Simulation summary

BLYP gives Y₂CoZn (P4/mmm) a magnetic moment per atom of 0.11 μB/atom. PBEsol+SOC predicts that the FePt₂Ga (100) surface (I4/mmm) (3.9 Å thick) has a magnetic moment per atom of 0.88 μB/atom. DFT (r2SCAN) gives the Mn₂AlSi (110) surface (P4/mmm) (8.1 Å thick) a magnetic moment per atom of 1.31 μB/atom. DFT (r2SCAN) gives the Fe₂ZrSi₂ (100) surface (I4/mmm) (3.8 Å thick) a magnetic moment per atom of 0.72 μB/atom.